Computed values

B-doped Σ9 (221)[1-10] symmetric tilt grain boundary in bcc Mo, 1.12 solute atoms per nm² | RPBE (remark: the same calculation in r2SCAN missed its lab check) | segregation energy at the most favorable segregation site, referenced to the lowest-energy bulk Mo site (negative means segregation is favorable) -2.60 eV